## bond-breaking step Si2H6* → SiH3SiH2* + H* on oxygen-precovered ruthenium (10-15), 8.9 O nm⁻², 1.35 nm² cell
r2SCAN+rVV10//rev-vdW-DF2 results
remark: the same calculation in rev-vdW-DF2 missed its lab check on clean surfaces' barriers; the search may have missed a lower arrangement of the layer; the barrier may be too low, as DFT didn't follow the whole path
apparent activation barrier, referenced to the gas-phase reactant: -1.29 eV